First-principles data

adsorbed SiF4 on Si-terminated Mo3Si(110) | rev-vdW-DF2 (remark: this method missed its lab check on binding energies) | adsorption free energy in the harmonic approximation at 200 °C and 10 Pa: 0.86 eV | adsorption free energy in the harmonic approximation at 300 °C and 10 Pa: 1.07 eV | adsorption free energy in the harmonic approximation at 400 °C and 10 Pa: 1.27 eV
SiCl4 adsorbed on Si-terminated tetragonal MoSi2(112) | r2SCAN+rVV10//rev-vdW-DF2 (remark: the same calculation in rev-vdW-DF2 missed its lab check on binding energies) | adsorption free energy in the harmonic approximation at 200 °C and 10 Pa: 0.75 eV | adsorption free energy in the harmonic approximation at 300 °C and 10 Pa: 0.98 eV | adsorption free energy in the harmonic approximation at 400 °C and 10 Pa: 1.21 eV